Computed values

r²SCAN + T-matrix and Boltzmann transport predicts that Na incorporated on the C sublattice (Na_C) in zinc-blende silicon carbide (q = +3, Na relaxed off-site, no electron–phonon scattering, defect density 1e20 cm⁻³, T = 300 K, relaxation time approximation) (remark: this method missed its lab check on dopants that give free carriers; the defect's scattering is probably a little low; rough, as an atom is too loosely held to be harmonic) has a phonon frequency at 50% cumulative lattice thermal conductivity of 5.7 THz and a mean free path below which phonons carry 50% of the heat of 120 nm.
HSE06 (partly with r²SCAN force constants) + T-matrix and Boltzmann transport gives N incorporated on the O sublattice (N_O) in periclase (magnesium oxide) (defect density 1e20 cm-3, +1 charge state, 2 unpaired spins, 300 K, BTE-RTA, electron-phonon scattering not included) (remark: the same calculation in r2SCAN missed its lab check on dopants that give free carriers; the defect's scattering is probably a little low; leaves out scattering by the defect's spin or reorientation) a phonon frequency at 50% cumulative lattice thermal conductivity of 6.1 THz and a mean free path below which phonons carry 50% of the heat of 29 nm.
PBEsol (partly with r²SCAN force constants) + T-matrix and Boltzmann transport predicts that Cl incorporated on the O sublattice (Cl_O) in monoclinic gallium oxide (3-coordinated O site shared by two Ga octahedra, 1×10²⁰ defects per cm³ with charge +1, phonon scattering by electrons and holes omitted, within the RTA at 300 K) (remark: the same calculation in r2SCAN missed its lab check on dopants that give free carriers; the defect's scattering is probably a little low) has a phonon frequency at 50% cumulative lattice thermal conductivity of 2.1 THz and a mean free path below which phonons carry 50% of the heat of 78 nm.
PBEsol (partly with r²SCAN force constants) + T-matrix and Boltzmann transport predicts that an interstitial H atom (H_i) in wurtzite gallium nitride (defect charge -1, conc. 1E20 cm-3, temp. 300 K, relaxation-time approx., w/o free-carrier scattering) (remark: the same calculation in r2SCAN missed its lab check on dopants that give free carriers; the defect's scattering is probably a little low) has a phonon frequency at 50% cumulative lattice thermal conductivity of 2.5 THz and a mean free path below which phonons carry 50% of the heat of 510 nm.
HSE06 (partly with r²SCAN force constants) + T-matrix and Boltzmann transport predicts that Ge incorporated on the Al sublattice (Ge_Al) in wurtzite aluminum nitride in P6_3mc, hexagonal (defect charge +1, conc. 1E20 cm-3, temp. 300 K, relaxation-time approx., w/o free-carrier scattering) (remark: the same calculation in r2SCAN missed its lab check on dopants that give free carriers; the defect's scattering is probably a little low) has a phonon frequency at 50% cumulative lattice thermal conductivity of 3.6 THz and a mean free path below which phonons carry 50% of the heat of 390 nm.
HSE06 (partly with r²SCAN force constants) + T-matrix and Boltzmann transport gives Be on Zn's site in zinc-blende ZnSe in F-43m (neutral, 1e20 defects/cm³, 300 K, relaxation-time approximation) (remark: the same calculation in r2SCAN missed its lab check; a lower structure may have been missed; this charge state may not be the stable one) a phonon frequency at 50% cumulative lattice thermal conductivity of 1.3 THz and a mean free path below which phonons carry 50% of the heat of 110 nm.
r²SCAN + T-matrix and Boltzmann transport gives Sn incorporated on the Al sublattice (Sn_Al) in alpha-alumina in R-3c, rhombohedral (defect charge -1, conc. 1E20 cm-3, temp. 300 K, relaxation-time approx., w/o free-carrier scattering) (remark: this method missed its lab check on dopants that give free carriers; the defect's scattering is probably a little low; may not be converged in the phonon mesh) a phonon frequency at 50% cumulative lattice thermal conductivity of 5.0 THz and a mean free path below which phonons carry 50% of the heat of 36 nm.
r²SCAN + T-matrix and Boltzmann transport predicts that O incorporated on the As sublattice (O_As) in zinc-blende gallium arsenide in F-43m, cubic (neutral, off-center O, 1 unpaired electron, defect concentration 1×10²⁰ cm⁻³, 300 K, RTA) (remark: this method missed its lab check; leaves out scattering by the defect's spin or reorientation) has a phonon frequency at 50% cumulative lattice thermal conductivity of 1.4 THz and a mean free path below which phonons carry 50% of the heat of 110 nm.